1. ordered Mg0.5Zn0.5Te [#123]: PBE density 5.624 g/cm³, mean distance to the nearest neighbour 2.935 Å, lattice constant a 4.151 Å, lattice constant c 5.911 Å, mean distance from the Te site to its 6 nearest neighbours 2.942 Å
2. ordered AuCl0.5I0.5 [#38]: rev-vdW-DF2 density 9.987 g/cm³, mean distance to the nearest neighbour 2.736 Å, lattice constant a 3.968 Å, lattice constant b 4.413 Å, lattice constant c 10.57 Å, mean distance from the Au site to its first shell of neighbours 2.979 Å
3. Co3Ge2Hf3Si [#174]: PBEsol density 11.24 g/cm³, mean distance to the nearest neighbour 2.495 Å, lattice constant a 6.274 Å, lattice constant c 3.839 Å, mean distance from the Hf site to its 7 nearest neighbours 2.718 Å
4. cadmium metasilicate (CdSiO3) [#167]: PBE density 6.567 g/cm³, mean distance to the nearest neighbour 1.921 Å, lattice constant a 5.124 Å, lattice constant c 12.58 Å, mean distance from the Cd site to its 6 nearest neighbours 2.411 Å; vs measured: CdSiO3 (rhombic): density 4.93 g/cm³
5. Au2PdSn3 [#167]: PBEsol density 11.08 g/cm³, mean distance to the nearest neighbour 2.766 Å, lattice constant a 7.281 Å, lattice constant c 16.78 Å, mean distance from the Pd site to its 8 nearest neighbours 2.781 Å
6. rhombohedral dichromium trisulfide: PBE (remark: not the ground state) density 3.763 g/cm³, mean distance to the nearest neighbour 2.389 Å, lattice constant a 6.022 Å, lattice constant c 16.87 Å, mean distance from the S site to its 4 nearest neighbours 2.410 Å; vs measured: density 3.77 g/cm³ (rhombohedral), a = 5.939, c = 16.65 Å (rhombohedral)
7. ordered Cd0.5Zn0.5O [#156]: PBE density 5.981 g/cm³, mean distance to the nearest neighbour 2.047 Å, lattice constant a 3.436 Å, lattice constant c 5.696 Å, shortest distance from Cd to another atom 2.186 Å
8. BaBi2Pd2 [#123]: r2SCAN density 9.175 g/cm³, mean distance to the nearest neighbour 2.976 Å, lattice constant a 4.644 Å, lattice constant c 6.447 Å, mean distance from the Bi site to its 5 nearest neighbours 2.866 Å